At the optPBE-vdW level, rhombohedral CaAgSCl in #160 shows a volume of 25.3 A^3/atom.

According to PET-OMAD-S (machine-learned potential), orthorhombic SnSiO4 in #65 has a bulk modulus B of 238 GPa.

At the GGA-PBEsol level, monoclinic Cs4Cu4Te3Se in #8 shows a bulk modulus B of 14 GPa.

According to GGA-PBEsol, tetragonal cobalt monoaluminide (CoAl) in #123 has a ρλ product along [001] of 16.93 10⁻¹⁶ Ω m².

At the GGA-PBEsol level, rhombohedral Na4SrAs2 in #166 shows an electron effective mass m* of 0.06 m_e.

According to GGA-PBEsol, orthorhombic Ti3W5 in #25 has a minimum optical phonon frequency ω_min at the Γ point (imaginary modes negative) of 86.27 cm-1.

At the SevenNet-0 (machine-learned potential) level, orthorhombic beryllium silicon nitride in #33 shows a minimum optical phonon frequency ω_min at the Γ point (imaginary modes negative) of 272.8 cm-1.

At the r²SCAN level, Li2AlBSe4 in I-4 shows a D_calc of 3.710 g/cc, a mean nearest-neighbour distance of 2.240 Å, a lattice parameter a of 5.781 Å, a lattice constant c of 9.846 Å and an average of the 4 shortest interatomic distances from the Li site of 2.562 Å.

According to HSE, trigonal RbLi2ScAs2 in #164 (on the lattice of RbLi2ScSb2) has a mean nearest-neighbour distance of 2.942 Å and an average of the 3 shortest interatomic distances from the As site of 2.666 Å.

At the SevenNet-l3i5 (machine-learned potential) level, cubic La3GaO in #221 shows an arithmetic mean of the Voigt and Reuss shear moduli of 18.51 GPa, a modulus of elasticity (Hill average) of 50.44 GPa, an elastic stiffness constant C11 of 90.67 GPa, an elastic stiffness constant C12 of 46.38 GPa, an elastic stiffness constant C44 of 16.42 GPa and a Poisson's ratio (Voigt–Reuss–Hill average) of 0.362.

According to r²SCAN, orthorhombic CsRbSe2 in #26 (remark: without LO-TO splitting) has a top zone-centre optical mode of 253 cm-1.

According to rev-vdW-DF2, HfNi6Al in P-6m2 has a density of states within about 0.2 eV of the Fermi energy of 0.834 states/eV per atom.

At the GGA-PBEsol level, orthorhombic In4GaP5 in #44 shows a ΔH_f of -0.24 eV/atom.

At the GGA-PBEsol level, hexagonal La2Ni3Si in #187 shows an elastic stiffness constant C33 of 124.2 GPa, an elastic stiffness constant C44 of 31.95 GPa, an unscreened plasma energy averaged over polarisation directions of 2.925 eV, a bare in-plane plasma frequency ω_p,ab of 3.166 eV, an unscreened plasma frequency along c of 2.373 eV and a ⟨ρλ⟩ (orientational average) of 19.11 10⁻¹⁶ Ω m².

According to GGA-PBEsol, monoclinic NiCuAg3 in #8 (at 16 GPa) (remark: without LO-TO splitting) has a top zone-centre optical mode of 248 cm-1.

At the r2SCAN+rVV10 level, orthorhombic Mg2In in #59 shows a density of states within about 0.2 eV of the Fermi energy of 0.335 states/eV per atom.